Computed values

| compound | symmetry | system | theory | remark | result |
|---|---|---|---|---|---|
| MgZrNb2O8 | P2 | neutral O vacancy (site 3 of 4), 48-atom cell | HSE06 | doubtful: two programs disagree under PBEsol | net spin moment of the cell 2 μB |
| monoclinic SrCuMnSe₃ | P2₁/m, monoclinic | (010) surface plane, 7.8 Å film | HISS | doubtful: this k-mesh is coarse for a metal | work function 4.8 eV |
| In8P3As4Sb | R3m | - | r2SCAN | - | lattice constant a 4.303 Å; lattice constant c 84.52 Å |
| orthorhombic PtPd₁₄Cu | Amm2, orthorhombic | neutral Pt on the Pd site (site 3 of 7), 48-atom cell, from the pure elements | r2SCAN+rVV10 | - | formation energy -0.1 eV |
| Au7Zn | Fm-3m | Ga substituting for Zn, 1 in 4 | LDA | - | density of states within about 0.4 eV of the Fermi level 0.316 states/eV per atom |
| hexagonal HfZrB₄ | P6/mmm, hexagonal | - | r2SCAN+SOC | - | density of states within about 0.2 eV of the Fermi level 0.105 states/eV per atom |
| tetragonal PdNiCu | I4mm, tetragonal | (110) surface plane, 9.4 Å film | HSE06 | doubtful: the cells may be in different spin or electronic states, so their differences needn't come from the stated change | magnetic moment 0.3 μB per atom |
| V3Te2 | Fmmm | - | r2SCAN+rVV10 | - | theoretical band gap 0.0 eV |